Calculated properties

Li/Ta co-substituted wurtzite GaN with cation-site fractions of 4.17% Li and 4.17% Ta, zero external stress, single Ga44Li2Ta2N48 SQS cell, lowest-lying free (unconstrained) switching path found, 48-f.u. cell
functional: r2SCAN
remark: not checked against measurements
ΔEsw (switching barrier): 99.7 meV per formula unit